Simulation summary

an O vacancy with 2 N in place of 2 O beside it near the interface of amorphous HfO2 on amorphous InGaZn4O7 (0.6 Å into the amorphous InGaZn4O7 from interface 1) was studied in DFT (r2SCAN) (remark: one site in one model; shallow levels aren't counted; involves a charge at which two N have bonded as N2 or its anion; the defect moves or rebonds away from this site; includes a wider rearrangement of the stack; a more oxidized form may be more stable), where its stable charge with the Fermi level at the VBM of amorphous InGaZn4O7 equals 6 e.

an O vacancy with added N near the interface of amorphous Al2O3 on amorphous InGaZn4O7 (1.0 Å into the amorphous InGaZn4O7 from interface 1) was studied in hybrid DFT (HSE06) (remark: one site in one model; shallow levels aren't counted; a nearby site is lower; a lower state of another sort isn't counted; includes a wider rearrangement of the stack; a more oxidized form may be more stable), where its stable charge with the Fermi level at the VBM of amorphous InGaZn4O7 equals 5 e.